First-principles data

crystal, symmetry, system, functional, remark, result
TaCo2Al, "Fm-3m, No. 225", -, RPA@PBEsol, doubtful: it includes the strain energy of another functional's geometry, formation energy per atom -0.41 eV/atom
Th2SnPbS6, Pm, 1 + 1 superlattice, MACE-MPA-0+D3(BJ) (machine-learned potential), -, bulk modulus K 62 GPa
Mg3ZnSeSTe2, "Pmm2, No. 25", 1/1 superlattice, mTASK, -, calculated Eg 3.48 eV
Mg4Ta2Pd3Pt3, "Pmma, No. 51", 2/2 superlattice, PBEsol, -, N(E) within ~0.4 eV of EF 0.442 states/eV per atom
Li3AgH4Se4, "P2, No. 3", -, HSE06+BSE, -, 589 nm refractive index with excitonic contributions included 2.258
La2PdPtGe4, "C2/m, No. 12", 2/2 superlattice, r2SCAN, -, mean Pt–neighbor distance (5 nearest neighbors) 2.523 Å; mean Pd–neighbor distance (5 nearest neighbors) 2.519 Å
HfZrRu2N4, "P2/m, No. 10", -, r2SCAN, doubtful, hole eff. mass (directional harmonic avg.) 0.685 mₑ
Lu2MnNi2, "Immm, No. 71", -, PBEsol, -, N(E) within ~0.4 eV of EF 0.927 states/eV per atom; degree of spin polarisation around EF -19.66 %; maximum site-projected spin moment 2.977 μB
bismuth indate, "P63/mmc, No. 194", -, r2SCAN, -, electron effective mass 0.44 mₑ
Mo2Ni3Pt3, "R-3m, No. 166", 2/2 superlattice, rev-vdW-DF2, doubtful: it includes the strain energy of another functional's geometry, formation energy per atom -0.01 eV/atom
Zr2PtCo3Si2Ge2, "Pmm2, No. 25", 1/1 superlattice, MACE-MPA-0 (machine-learned potential), -, bulk modulus K 178 GPa
AgAuIn2, "Pmc21, No. 26", 1/1 superlattice, r2SCAN, -, mass per unit volume 10.36 g/cc; average nearest-neighbor distance ⟨dNN⟩ 2.825 Å; unit-cell parameter a 3.756 Å; b 6.483 Å; lattice parameter c 7.039 Å; mean Au–neighbor distance (8 nearest neighbors) 2.864 Å